## Ba3Nb4O12 in Im-3m
DFT (r2SCAN) results
product of λ and the phonons' mean square energy in r2SCAN, with any correction for spin-orbit coupling: 493 meV²
logarithmic mean energy of the phonons that couple: 39.1 meV